fluorinated (-111) facet of m-ZrO₂ carrying 18.0 F per square nanometre, top Zr atom (originally bonded to 6 F; already out on the surface, 6.4 Å from its lattice site) carrying 1 tfac (the surface has 1 F fewer; tfac = trifluoroacetylacetonate), in a rebuilt form of the surface, 1.33 nm² cell by r2SCAN+rVV10 (remark: the surface has many rebuilt forms, and lower ones may exist; the surface is metastable, as it has a lower form) → Bader charge on Zr 2.82 e, total net charge on the ligands (Bader) -0.54 e, displacement of the Zr atom toward the vacuum -0.13 angstrom, minimum Zr-surface bond length 2.07 angstrom, number of remaining Zr–surface bonds 3